Computed values

According to r²SCAN, Ti2SeS2 (No. 71) (remark: the magnetic order is undecided) has a largest atomic moment of 0.24 μB, a magnetisation of 0.00 T, a size of the spin polarisation at Fermi level of 0.0 % and a lead of parallel spins over the best other order of -2 meV per magnetic atom.
At the r²SCAN level, FeAl2O4 (No. 141) shows a largest atomic moment of 3.24 μB, a magnetisation of 0.00 T and a lead of parallel spins over the best other order of -24.6 meV per magnetic atom.
According to r2SCAN+U, CoMn2WO6 (No. 146) has a largest atomic moment of 4.17 μB, a magnetisation of 0.00 T and a lead of parallel spins over the best other order of -28 meV per magnetic atom.
At the r²SCAN level, FeCr2Te4 (No. 12) shows a largest atomic moment of 3.28 μB, a magnetisation of 0.67 T, a size of the spin polarisation at Fermi level of 36 % and a lead of parallel spins over the best other order of 16 meV per magnetic atom.
At the r²SCAN level, K4Cu3O6 (No. 12) shows a largest atomic moment of 0.29 μB, a magnetisation of 0.05 T, a size of the spin polarisation at Fermi level of 100 % and a lead of parallel spins over the best other order of 0.0 meV per magnetic atom.
According to r2SCAN+U, Li7Fe9O16 (No. 2) has a largest atomic moment of 4.01 μB, a magnetisation of 1.37 T and a lead of parallel spins over the best other order of -12 meV per magnetic atom.
According to r2SCAN+U, FePdCl4 (No. 15) (remark: the magnetic order is undecided) has a largest atomic moment of 3.62 μB, a magnetisation of 0.00 T and a lead of parallel spins over the best other order of 0.0 meV per magnetic atom.
According to PBE, Ni6PdPt (No. 187) has a largest atomic moment of 0.77 μB, a magnetisation of 0.58 T, a size of the spin polarisation at Fermi level of 85 % and a lead of parallel spins over the best other order of 64 meV per magnetic atom.
At the r2SCAN+rVV10 level, Mn(NH2)2 (No. 15) shows a largest atomic moment of 3.75 μB, a magnetisation of 0.00 T and a lead of parallel spins over the best other order of -275.3 meV per magnetic atom.
At the r2SCAN+rVV10 level, Mn4CuBi4 (No. 164) shows a largest atomic moment of 4.17 μB, a magnetisation of 0.94 T, a size of the spin polarisation at Fermi level of 15 % and a lead of parallel spins over the best other order of 38.7 meV per magnetic atom.
At the r2SCAN+U level, Mg3Ni4O8 (No. 12) shows a largest atomic moment of 1.70 μB.
At the r2SCAN+U+rVV10 level, KCo2O3 (P21) shows a largest atomic moment of 2.70 μB, a magnetisation of 0.00 T and a lead of parallel spins over the best other order of -148.1 meV per magnetic atom.